Calculated properties

HISS gives substitutional Pt on the Si site with added H near the Si3N4/Si(001) interface (Si side of interface 1, d = 3.9 Å) (remark: one site in one model; one charge is only metastable; not checked against measurements) an ε(-1/-2) − E_VBM, Si of 1.61 eV.

r2SCAN + one-dimensional multiphonon theory with HSE06 coupling predicts that the Ga(Zn)-Vac(Zn) complex in wurtzite zinc(II) oxide in P6_3mc (net magnetization 1 μB (q = 0), 0 μB (q = -1)) (remark: from an extrapolated curve; near or past the s-wave limit, so it only shows fast capture; depends on where the coupling is taken; such values missed their lab check badly, and real capture can be far faster) has a direct multiphonon hole capture cross-section at room temperature, charge state -1 of 2.1e-13 cm².

harmonic transition-state theory on rev-vdW-DF2 gives the reaction CHC(O)CHCO* + O* → CC(O)CHCO* + OH* on Rh(100) (remark: this method missed its lab check on barriers) a log10 of the site-normalized forward rate constant in s⁻¹ at unit coverages, 200 °C of 3.3, a log10 of the site-normalized forward rate constant in s⁻¹ at unit coverages, 300 °C of 5.0, a log10 of the site-normalized forward rate constant in s⁻¹ at unit coverages, 400 °C of 6.1 and a lg(k_rev/s⁻¹) at 300 °C, site-normalised, unit coverages of 4.5.

G0W0@ωB97X-D3(BJ)//ωB97X-D3(BJ) predicts that gaseous Rh(C5Me5)(cod) (name: (1,5-cyclooctadiene)(pentamethylcyclopentadienyl)rhodium) (remark: not checked against measurements) has a binding energy of occupied level 1, counted from the highest, with levels of like energy grouped of 6.5 eV, a binding energy of occupied level 2, counted from the highest, with levels of like energy grouped of 7.5 eV, a binding energy of occupied level 3, counted from the highest, with levels of like energy grouped of 7.9 eV, a binding energy of occupied level 4, counted from the highest, with levels of like energy grouped of 7.9 eV, a binding energy of occupied level 5, counted from the highest, with levels of like energy grouped of 8.4 eV and a binding energy of occupied level 6, counted from the highest, with levels of like energy grouped of 9.1 eV.

PBEsol (partly with r2SCAN force constants) + T-matrix and Boltzmann transport gives As(Mg) in rock-salt magnesia (charge state q = 0, spin S = 1/2, defect density 1×10²⁰ cm⁻³) (remark: the same calculation in r2SCAN missed its lab check; leaves out scattering by the defect's spin or reorientation) an average rate of phonon scattering by defects at 2 THz of 2.4 ns⁻¹, an average rate of phonon scattering by defects at 3 THz of 53 ns⁻¹, an average rate of phonon scattering by defects at 4 THz of 110 ns⁻¹, an average rate of phonon scattering by defects at 6 THz of 140 ns⁻¹, an average rate of phonon scattering by defects at 8 THz of 120 ns⁻¹ and an average rate of phonon scattering by defects at 12 THz of 170 ns⁻¹.

PBEsol on HSE06 geometries gives the F(O)-In(Hf) complex in monoclinic hafnium dioxide in P2_1/c (charge -1, spin 1/2, on the O site with 3 Hf at a mean 2.08 Å, about C1 symmetry, nucleus: Hf with 7 O at 2.06 to 2.24 Å, 4.01 Å from the atom with the most spin) (remark: this charge is never the stable one; the isotropic part lacks core polarization) a ¹⁷⁷Hf isotropic hyperfine parameter a_iso of 8.80 MHz and a ¹⁷⁷Hf dipolar HFC A_dip (A∥ = A_iso + 2A_dip) of 0.84 MHz.

PBE0-D3(BJ)//ωB97X-D3(BJ) gives the gas-phase abstraction pathway from Si(CH3)4 + F to Si(CH2)(CH3)3 + HF a heat of reaction ΔH at 298 K of -137.2 kJ/mol.

r2SCAN predicts that cubic BN (F-43m) with a 1.56% Si fraction on the N sublattice (1.3×10²¹ cm⁻³) (neutral dopants in a periodic supercell, lattice constants fixed at the undoped r2SCAN values, 3m site symmetry, without SOC) (remark: not checked against measurements; another form is close in energy, and other methods may prefer it) has a calculated band-centre energy of the second-lowest minority-spin gap-state band, referenced to the VBM of 2.65 eV, a calculated E_bottom of the second-lowest minority-spin in-gap impurity band measured from the VBM of 2.41 eV, a calculated top of the second-lowest minority-spin impurity band in the band gap, measured from the valence-band maximum of 2.87 eV, a filling of the second-lowest spin-minority impurity band within the gap of 0.0 %, a Si character of the second-lowest minority-spin in-gap impurity band of 27 % and a projection of the second-lowest minority-spin in-gap impurity band onto the atoms adjacent to Si of 33 %.

PBEsol ΔSCF on r2SCAN geometries gives the Al(Ge)-Vac(O) complex in α-quartz germanium oxide (charge +1, atom: O with 3 Ge at 1.85 to 2.01 Å, 2.0 Å from the defect) (remark: such values missed their lab check) an O 1s BE shift vs. pristine crystal of 1.59 eV.

ωB97M-V//ωB97X-D3(BJ) gives the SiH2I2···GeH2 reactant complex on the gas-phase insertion pathway to GeH3SiHI2 (calculated as a singlet) (remark: not checked against measurements) a relative enthalpy at 298 K (vs. separated reactants) of -44.0 kJ/mol.

TASK on r2SCAN geometries predicts that InAlP2 (space group P-4m2) in which Sn replaces 6.25% of the In atoms (6.8×10²⁰ cm⁻³) (long-range-ordered alloy, regularly spaced neutral dopants, constrained to the pristine r2SCAN cell, no SO coupling) (remark: not checked against measurements; its carriers are neither clearly free nor bound) has a calculated centre of gravity of the minority-spin impurity band in the band gap above the top of the valence band of 2.48 eV, a calculated lower edge of the minority-spin impurity band in the gap relative to the VBM of 2.15 eV, a calculated minority-spin in-gap impurity band maximum above the valence band edge of 2.59 eV, a minority-spin (↓) in-gap IB filling of 9 %, a Sn contribution to the minority-spin impurity band in the band gap of 24 % and a contribution of the atoms neighboring Sn to the minority-spin in-gap impurity band of 36 %.

r2SCAN gives an O atom (bonded to 3 Ga; 2.85 Å from the defect) at an O vacancy (charge 0; the missing O was bonded to 1 In and 2 Ga; nearest metals Ga at 1.3 Å, In at 1.9 Å, Ga at 2.0 Å, Zn at 3.3 Å and Ga at 3.4 Å) in amorphous oxide with a metal composition of In:Ga:Zn = 1:4:1 (remark: not checked against measurements; a learned potential made the glass; with the core hole its sign may differ) an initial-state O 1s core-level binding energy shift relative to the O average in the defect-free film of 0.23 eV and an initial-state contribution to the O 1s binding energy shift, referenced to the same atom with no defect present of -0.17 eV.